Computed values

compound & case & theory & remark & change on doping in the vacuum-level step (polarization's positive face minus polarization's negative face) [eV] \\
\hline
a free-standing (001) film of 6 cation layers cut from polar orthorhombic (Pca21) ZrO2 & polar axis c, 1×2 cell, with 2 × (OH⁻ added on the positive face and H⁺ added on the negative face), doped with 1 Nb for Zr and 1 N for O per 53 Å² cell, dopants in the middle layers & r2SCAN+rVV10 & not checked against measurements; sensitive to the arrangement of H; its sign can depend on which middle layer the dopants took & -0.02 \\
a free-standing (111) film of 6 cation layers cut from polar orthorhombic (Pca21) Hf0.5Zr0.5O2 & polar axis c, Hf and Zr in alternate planes, with 1 × (OH⁻ added on the positive face and H⁺ added on the negative face), doped with 2 Y for Hf and 1 O vacancy per 45 Å² cell, dopants in the outermost cation layer at the polarization's positive face & PBEsol on r2SCAN+rVV10 geometries & not checked against measurements; includes a lasting rearrangement of the host; sensitive to the arrangement of H & -0.89 \\
a free-standing (0001) film of 7 cation layers cut from wurtzite (P63mc) AlN & 2×2 cell, with 3 × (OH⁻ added on the positive face and H⁺ added on the negative face), doped with 1 Sc for Al per 33 Å² cell, dopants in the outermost cation layer at the polarization's negative face & LDA on r2SCAN+rVV10 geometries & not checked against measurements; sensitive to the arrangement of H & -0.11 \\
vacuum-separated Hf$_{0.5}$Zr$_{0.5}$O$_{2}$ (111) slab containing 6 cation planes and constructed from the non-centrosymmetric orthorhombic structure (space group Pca2_1) & polar axis c, Hf and Zr in alternate planes, 1×2 cell, with 2 × (OH⁻ added on the positive face and H⁺ added on the negative face), doped with 2 La for Hf and 1 O vacancy per 91 Å² cell, dopants in the outermost cation layer at the polarization's positive face & LDA on r2SCAN+rVV10 geometries & not checked against measurements; includes a lasting rearrangement of the host; sensitive to the arrangement of H & -0.44 \\
vacuum-separated ZrO$_{2}$ (111) slab containing 6 cation planes and constructed from the non-centrosymmetric orthorhombic structure (space group Pca2_1) & polar axis c, with 1 × (OH⁻ added on the positive face and H⁺ added on the negative face), doped with 1 Ge for Zr per 46 Å² cell, dopants in the outermost cation layer at the polarization's positive face & r2SCAN+rVV10 & not checked against measurements; sensitive to the arrangement of H & -0.29 \\
a free-standing (111) film of 6 cation layers cut from polar orthorhombic (Pca21) ZrO2 & polar axis c, 1×2 cell, with 2 × (OH⁻ added on the positive face and H⁺ added on the negative face), doped with 2 La for Zr and 1 O vacancy per 92 Å² cell, dopants in the outermost cation layer at the polarization's negative face & r2SCAN+rVV10 & not checked against measurements; includes a lasting rearrangement of the host; sensitive to the arrangement of H & 0.56 \\
vacuum-separated ZrO$_{2}$ (001) slab containing 6 cation planes and constructed from the non-centrosymmetric orthorhombic structure (space group Pca2_1) & polar axis c, 1×2 cell, with 2 × (OH⁻ added on the positive face and H⁺ added on the negative face), doped with 1 Sn for Zr per 53 Å² cell, dopants in the outermost cation layer at the polarization's negative face & PBEsol on r2SCAN+rVV10 geometries & not checked against measurements; sensitive to the arrangement of H & -0.01 \\
unsupported (0001) nanosheet of 7 cation layers taken from the wurtzite polymorph of ZnO (P6_3mc) & 2×2 cell, with 2 × (OH⁻ added on the positive face and H⁺ added on the negative face), doped with 1 Ga for Zn and 1 N for O per 36 Å² cell, dopants in the outermost cation layer at the polarization's negative face & LDA on r2SCAN+rVV10 geometries & not checked against measurements; sensitive to the arrangement of H & 0.02 \\